- aqueous species AsO₂(C₂O₄)³⁻, trigonal pyramidal, singlet, ligand bound by 1 carboxyl O; ligand, in any protonation state: oxalate: ωB97M-V/SMD//B3LYP-D4 with no outer waters q_IAO(As) 1.16 e, intrinsic atomic orbital charge on the oxalate ligand -1.80 e, mean IAO partial charge per oxo oxygen -1.18 e